compound & case & method & remark & segregation energy from its most stable site in bulk Ru (negative if bound) (most stable site) [eV] \\
\hline
Mo guest atoms at the symmetric (10$\bar{1}$2)[1$\bar{2}$10] tilt boundary of hcp Ru & with 1.46 solute atoms per square nanometre & r2SCAN meta-GGA & this method missed its lab check & -0.26 \\